First-principles data

Crystal & Case & Functional & Remark & Result \\
\hline
two-atom system of uncharged Co and Kr in free space & lowest electronic state found, spin-unrestricted & scalar-relativistic r²SCAN & spin-contaminated, so the true ground state's may differ & net number of unpaired electrons at 1.8 Å 1 \\
two-atom system of uncharged Ag and Lu in free space & lowest electronic state found, spin-unrestricted & scalar-relativistic r²SCAN & spin-contaminated, so the true ground state's may differ & net number of unpaired electrons at 0.4 Å 0.00 \\
two-atom system of uncharged Sc and Bi in free space & lowest electronic state found, spin-unrestricted & scalar-relativistic MP2 & unlike r2SCAN's & net number of unpaired electrons at 1.5 Å 0.00 \\
an isolated pair of neutral Co and W atoms & lowest electronic state found, spin-unrestricted & scalar-relativistic PBE0 & unlike r2SCAN's & net number of unpaired electrons at 0.45 Å 1; net number of unpaired electrons at 0.7 Å 3 \\
two-atom system of uncharged Ar and As in free space & lowest electronic state found, spin-unrestricted & scalar-relativistic r²SCAN & - & net number of unpaired electrons at 0.2 Å 3; net number of unpaired electrons at 0.25 Å 3; net number of unpaired electrons at 0.3 Å 3; net number of unpaired electrons at 0.35 Å 1; net number of unpaired electrons at 0.4 Å 3; net number of unpaired electrons at 0.45 Å 3 \\
two-atom system of uncharged Cu and Kr in free space & lowest electronic state found, spin-unrestricted & scalar-relativistic r²SCAN & - & net number of unpaired electrons at 0.25 Å 1; net number of unpaired electrons at 0.3 Å 1; net number of unpaired electrons at 0.35 Å 1; net number of unpaired electrons at 0.4 Å 1; net number of unpaired electrons at 0.45 Å 3; net number of unpaired electrons at 0.5 Å 1 \\
two-atom system of uncharged H and Rh in free space & lowest electronic state found, spin-unrestricted & scalar-relativistic CCSD(T) & unlike r2SCAN's & net number of unpaired electrons at 0.3 Å 0.00 \\
two-atom system of uncharged Ag and Ba in free space & lowest electronic state found, spin-unrestricted & scalar-relativistic PBE0 & unlike r2SCAN's & net number of unpaired electrons at 0.6 Å 5; net number of unpaired electrons at 0.7 Å 5 \\
an isolated pair of neutral Si and Mn atoms & lowest electronic state found, spin-unrestricted & scalar-relativistic r²SCAN & - & net number of unpaired electrons at 0.15 Å 1; net number of unpaired electrons at 0.2 Å 1; net number of unpaired electrons at 0.25 Å 1; net number of unpaired electrons at 0.3 Å 1; net number of unpaired electrons at 0.35 Å 1; net number of unpaired electrons at 0.4 Å 1 \\
an isolated pair of neutral N and Br atoms & lowest electronic state found, spin-unrestricted & scalar-relativistic Hartree-Fock & unlike r2SCAN's & net number of unpaired electrons at 0.2 Å 2; net number of unpaired electrons at 0.25 Å 2; net number of unpaired electrons at 0.3 Å 4; net number of unpaired electrons at 0.35 Å 4; net number of unpaired electrons at 0.5 Å 2 \\
two-atom system of uncharged Y and Tc in free space & lowest electronic state found, spin-unrestricted & scalar-relativistic r²SCAN & - & net number of unpaired electrons at 1.6 Å 0.00; net number of unpaired electrons at 1.8 Å 2; net number of unpaired electrons at 2 Å 2 \\
two-atom system of uncharged Br and Nb in free space & lowest electronic state found, spin-unrestricted & scalar-relativistic CCSD(T) & less sure, as one determinant describes the pair poorly; unlike r2SCAN's & net number of unpaired electrons at 1.8 Å 2 \\